Computed values

formula	symmetry	case	functional	remark	result
Ag2ScInO4	P-3m1	Ho on Ag's site	r2SCAN with HSE06 band edges	further charges may be stable; 4f levels left out	ε(+/2+) − Ev 1.97 eV; Ec − ε(+/2+) 0.21 eV; ε(0/+) − Ev 2.13 eV; Ec − ε(0/+) 0.05 eV
YScO3	No. 73	O vacancy hopping, ion charge: -2, path: the easiest	r2SCAN on a learned potential's paths	-	E_mig 0.87 eV
Be2Si2AsP3	No. 5	O replacing P (O(P)), Wyckoff 2b, (x, y, z) = (0, 0.23, 0.5)	HSE	-	ε(0/+) − Ev 1.20 eV; Ec − ε(0/+) 0.48 eV; ε(-/0) − Ev 1.31 eV; Ec − ε(-/0) 0.37 eV
CsNaTiO3	Cmcm	Na on Cs's site, in the growth that favours it most	r2SCAN with HSE06 band edges	-	defect formation energy of the 0 charge state for EF at the valence band edge 0.49 eV
BiScS3	No. 11	vacancy on the Sc sublattice (V(Sc)), under the most favorable growth conditions for the defect	r2SCAN+rVV10 with HSE06 band edges	further charges may be stable	formation energy ΔEf with the Fermi level at the center of the bandgap 1.06 eV
RbZn2(HPO4)(PO4)	No. 2	Zn interstitial (Zn(i)), under the most favorable growth conditions for the defect	r2SCAN with HSE06 band edges	further charges may be stable	formation energy ΔEf with the Fermi level at the center of the bandgap 3.60 eV
BaMn2Ge2(101) slab	No. 139	Ge-terminated, with Mn beneath	r²SCAN	-	specific surface energy 1.13 J/m2
Co1.5Ni1.5V2O8	No. 64	random alloy	r2SCAN+U	-	ΔH_mix 0.7 meV per atom; Ω (regular solution model) 0.013 eV per shared site; net spin moment ms 0.42 Bohr magnetons per atom; density 4.77 g/cm^3; relative volume of mixing ΔV_mix/V_Vegard 0.0 %